Calculated properties

Q: What does DFT-LDA give for trigonal NaLa2Se3 (space group No. 164) (remark: doubtful: it includes the strain energy of another functional's geometry)?
A: The formation energy is -1.80 eV per atom.

Q: What does DFT-LDA give for tetragonal ScTiNi2 (space group No. 123) (remark: doubtful: it includes the strain energy of another functional's geometry)?
A: The formation energy is -0.45 eV per atom.